First-principles data

MgCu<sub>7</sub>O<sub>8</sub> (space group Cm) by LDA (remark: doubtful: it includes the strain energy of another functional's geometry) -> energy of formation -0.8 eV/atom
Sc<sub>2</sub>Ni<sub>2</sub>Ge<sub>3</sub> (space group Cmcm) by PBEsol -> density of states within about 0.4 eV of the Fermi level 0.456 states/eV per atom
CaFeSb<sub>2</sub>O<sub>6</sub> (space group R3), on the lattice of CaFeBi2O6 by PBEsol -> largest spin moment on one atom 3.669 μB
C<sub>4</sub>H<sub>20</sub>Cl<sub>6</sub>Ir<sub>2</sub>O<sub>6</sub> (space group P-1), +1.5% uniaxial strain along [100] by rVV10 (remark: doubtful) -> hole mass (harmonic mean over directions) 8.631 m_e